Q: What does SevenNet-0 (machine-learned potential) give for SnCSi2O8 (C2, monoclinic)?
A: The lowest optical phonon at the zone centre (negative if imaginary) is 88.73 cm⁻¹.

Q: What does MACE-MPA-0+D3(BJ) (machine-learned potential) give for AgLiCl2 (R-3m) (-0.5% uniaxial strain along [0001])?
A: The lowest optical phonon at the zone centre (negative if imaginary) is 74.42 cm⁻¹.